Computed values

PrAlO<sub>3</sub> in its perovskite form (stress-free, space group R-3c, pseudocubic axes a ≤ b ≤ c) was studied in r2SCAN+rVV10 (remark: not checked against measurements), where its ⟨B–X–B⟩ angle (B = octahedral cation, X = bridging anion) equals 166.9 degrees and its max. cell-angle deviation from 90° equals 0.3 degrees.